First-principles data

[DFT-r2SCAN] Sc₂ZrRu [No. 44]: mean atoms-in-molecules (AIM) charge on Sc = 1.26 e, mean atoms-in-molecules (AIM) charge on Zr = 0.04 e, mean atoms-in-molecules (AIM) charge on Ru = -2.56 e
[DFT-r2SCAN] ErAsTe [Pnma]: modulus of rigidity = 48.0 GPa, Young's modulus E = 118 GPa, Poisson ratio = 0.23, ρ_calc = 8.28 g/cc, bulk modulus B = 71.6 GPa, universal anisotropy = 0.24
[DFT-r2SCAN] VMo₂Al [No. 131]: unscreened Drude plasma energy = 2.72 eV, minimum unscreened plasma energy over polarizations = 2.49 eV, energy of the lowest plasmon mode = 20.95 eV, absorptance averaged over the solar spectrum in the opaque limit = 38 %, visible transmittance T_vis at a film thickness of 10 nm = 14 %, spectral width of the hyperbolic regime = 0.00 eV
[r2SCAN+rVV10] Tl4Cu3Br10 [I4/mmm]: nearest-neighbour bond length d(Cu–Br) = 2.51 Å, nearest-neighbour bond length d(Tl–Br) = 3.22 Å
[DFT-r2SCAN] TbZn₁₂ [No. 139]: bulk modulus = 96 GPa
[DFT-r2SCAN] La₂RhIrP₂O₂ [No. 115]: lightness in the CIE L*a*b* color space = 65, redness (a*) = -9, yellowness (b*) = 0.00, CIELAB chroma C* = 9
[DFT-r2SCAN] LaNi2Au3 [Imm2]: lightness in the CIE L*a*b* color space = 78, redness (a*) = 0.00, yellowness (b*) = 8, CIELAB chroma C* = 8
[r2SCAN+rVV10] CsBi₂S₄ [No. 2]: volume per atom = 29.1 Å³/atom
[DFT-r2SCAN] Pt₉SnSb₂ [No. 10], 119Sn Mössbauer effect: tin isomer shift referenced to SnO₂ or CaSnO₃ = 1.34 mm/s, quadrupole splitting (QS) at the Sn site = 0.09 mm/s, Vzz(Sn) = -1.07 ×10²¹ V/m², asymmetry parameter of the electric field gradient at Sn = 0.44
[DFT-r2SCAN] ScMgZnGa [F-43m]: real permittivity ε′ at 633 nm = 3.2, Im(ε) at 633 nm = 17
[DFT-r2SCAN] YAu3Si2 [C2/m]: real permittivity ε′ at 633 nm = -1.6, Im(ε) at 633 nm = 19
[DFT-r2SCAN] Ca2Ir4PtB4 [Fmmm]: elastic constant C11 = 417 GPa, elastic constant C12 = 93.9 GPa, elastic constant C13 = 111 GPa, elastic constant C22 = 280 GPa, elastic constant C23 = 128 GPa, elastic constant C33 = 435 GPa
[DFT-r2SCAN] AgIrO₄ [No. 2]: elastic constant C24 = -10.8 GPa, elastic constant C25 = -7.2 GPa, elastic constant C26 = -22.7 GPa, elastic constant C34 = -6.0 GPa, elastic constant C35 = -24.7 GPa, elastic constant C36 = 1.1 GPa
[DFT-r2SCAN] LaSiF [Cmcm]: elastic constant C11 = 143 GPa, elastic constant C12 = 70.3 GPa, elastic constant C13 = 52.2 GPa, elastic constant C22 = 136 GPa, elastic constant C23 = 66.7 GPa, elastic constant C33 = 174 GPa
[r2SCAN+rVV10] Lu2PoS2 [Immm]: average atomic basin volume of lutetium from Bader analysis = 14.6 Å^3, average atomic basin volume of polonium from Bader analysis = 52.2 Å^3, average atomic basin volume of sulfur from Bader analysis = 30.7 Å^3
[r2SCAN+rVV10] Ca₂ScHfSb₄ [No. 10]: elastic constant C44 = 44.9 GPa, elastic constant C55 = 44.2 GPa, elastic constant C66 = 30.7 GPa, elastic constant C15 = -20.7 GPa, elastic constant C25 = 20.8 GPa, elastic constant C35 = -0.3 GPa
[DFT-r2SCAN] Sr₂LaPuO₆ [No. 14]: abs(m_spin) on Pu (SOC) = 2.56 μB
[DFT-r2SCAN] Ca₂IrCuAl [No. 44]: interband contribution to ε2 at 0.5 eV = 76, interband contribution to ε2 at 0.75 eV = 38, interband contribution to ε2 at 1 eV = 22, interband contribution to ε2 at 1.25 eV = 13, interband contribution to ε2 at 1.5 eV = 9.2, interband contribution to ε2 at 2 eV = 12
[r2SCAN+rVV10] GeSe₂F₅ [No. 12]: Ge 4s orbital occupancy per atom = 0.5, band center ε_4s − EF of occupied Ge states = -9.63 eV, Ge 4p orbital occupancy per atom = 0.7, band center ε_4p − EF of occupied Ge states = -6.78 eV, Se 4p orbital occupancy per atom = 3.4, band center ε_4p − EF of occupied Se states = -3.48 eV
[DFT-r2SCAN] Ca₅Ta₄O₁₅ [No. 165]: hole eff. mass (ab plane) = 4.7 mₑ, hole effective mass along c = 5.5 mₑ
[DFT-r2SCAN] Ti₆Sn₂As [No. 189]: density of states at the Fermi level = 0.55 per eV per atom
[DFT-r2SCAN] Mo3PdN [Cmmm]: modulus of rigidity = 129 GPa, Young's modulus E = 336 GPa, Poisson ratio = 0.30, ρ_calc = 10.1 g/cc, bulk modulus B = 282 GPa, universal anisotropy = 0.19
[r2SCAN+U] Li₃Ni₂Co₂O₈ [No. 2]: electron effective mass me* at 11° to [011] = 3.8 mₑ, electron effective mass me* at 18° to [1−10] = 5.2 mₑ, electron mass 18° off the ab-plane normal = 6.7 mₑ
[r2SCAN+rVV10] C18H16FNO2S2 [P-1]: mean atoms-in-molecules (AIM) charge on C = 0.05 e, mean atoms-in-molecules (AIM) charge on H = 0.07 e, mean atoms-in-molecules (AIM) charge on O = -1.38 e, mean atoms-in-molecules (AIM) charge on N = -1.28 e, mean atoms-in-molecules (AIM) charge on S = 1.41 e, mean atoms-in-molecules (AIM) charge on F = -0.70 e